Simulation summary

1. intermetallic Ti6MoCo5 [Cmmm, no. 65], (010) surface plane, 12.5 Å thick film: DFT-HSE06 density of states within about 0.2 eV of the Fermi energy 0.398 states/eV per atom
2. intermetallic YHfPt4Ga2 [P-6m2, no. 187], (11-20) surface plane, 10.7 Å thick film: HISS density of states within about 0.2 eV of the Fermi energy 0.465 states/eV per atom
3. lithium copper silicide LiCu2Si [Fm-3m, no. 225], (110) surface plane, 6.0 Å thick film: HSE12s density of states within about 0.2 eV of the Fermi energy 0.333 states/eV per atom
4. CaY5Ru4 [P4/mmm]: DFT-HSE06 density of states within about 0.2 eV of the Fermi energy 0.485 states/eV per atom
5. titanium rhodium silicide TiRhSi [Pnma, no. 62], (100) surface plane, 6.2 Å thick film: r2SCAN+SOC density of states within about 0.2 eV of the Fermi energy 0.575 states/eV per atom
6. intermetallic Mg8Au3Sn2 [Cmmm, no. 65], (110) surface plane, 7.6 Å thick film: TM density of states within about 0.2 eV of the Fermi energy 0.483 states/eV per atom
7. ScZrZn2 [Fm-3m], (110) surface, 11.6 Å film: DFT-PBEsol density of states within about 0.2 eV of the Fermi energy 0.916 states/eV per atom
8. intermetallic Ba3Sr2Ca [Cmmm, no. 65], (100) surface plane, 16.6 Å thick film: SG4 (remark: doubtful) density of states within about 0.2 eV of the Fermi energy 1.377 states/eV per atom
9. Hf2TlC [P63/mmc], (10-10) surface, 5.7 Å film: DFT-PBEsol density of states within about 0.2 eV of the Fermi energy 0.800 states/eV per atom
10. intermetallic La3Ni4Ga2 [C2/m, no. 12]: DFT-HSE06 density of states within about 0.2 eV of the Fermi energy 0.561 states/eV per atom
11. CaMgAu4In2 [R-3m], (11-20) surface, 11.9 Å film: SG4 density of states within about 0.2 eV of the Fermi energy 0.348 states/eV per atom
12. Zr5C2N3 [I4/mmm, no. 139], (110) surface plane, 4.6 Å thick film: DFT-r2SCAN density of states within about 0.2 eV of the Fermi energy 0.430 states/eV per atom
13. CrP (chromium monophosphide) [I41md, no. 109], (100) surface plane, 10.5 Å thick film: DFT-PBEsol (remark: doubtful) density of states within about 0.2 eV of the Fermi energy 0.782 states/eV per atom, spin polarization around the Fermi energy 9.62 %, maximum spin magnetic moment on a single atom 2.695 μ_B
14. intermetallic MnCuGa [P-62m, no. 189], (10-10) surface plane, 14.1 Å thick film: DFT-PBEsol density of states within about 0.2 eV of the Fermi energy 0.606 states/eV per atom, spin polarization around the Fermi energy -41.96 %, maximum spin magnetic moment on a single atom 3.461 μ_B
15. intermetallic MgScCu2 [Fm-3m, no. 225], (110) surface plane, 4.5 Å thick film: DFT-HSE06 density of states within about 0.2 eV of the Fermi energy 0.789 states/eV per atom
16. intermetallic Ba2LaAg6, film with its surfaces parallel to the (10-10) planes, film thickness ca. 7 Å, Miller–Bravais indices {11-20} in the underlying hexagonal lattice: DFT-PBEsol (remark: doubtful) density of states within about 0.2 eV of the Fermi energy 0.704 states/eV per atom